Simulation summary

PBEsol run on Ca3SnTe4 in Pm-3m (remark: doubtful) finished: mixing energy relative to SnTe and CaTe in the Fm-3m structure = 18.85 meV atom⁻¹